DFT results

Within r2SCAN meta-GGA, an O atom (bonded to 1 In, 2 Ga and 1 Zn; to 1 In, 1 Ga and 1 Zn without the defect; 2.48 Å from the defect) at an O vacancy holding two H (charge 0; as two H on metals; the missing O was bonded to 3 Ga; nearest metals Ga at 1.6 Å, Ga at 2.1 Å, Ga at 2.8 Å, Ga at 2.9 Å and Zn at 3.3 Å) in melt-quenched amorphous InGaZnO4 (quench rate 3 K/ps) (remark: not checked against measurements; a learned potential made the glass; includes a lasting rearrangement of the glass; with the core hole its sign may differ) is found to have an initial-state O 1s binding energy relative to the average for oxygen in the defect-free film of -0.02 eV and a ΔE_B(O 1s, initial state) with respect to the same site in the defect-free cell of -0.20 eV.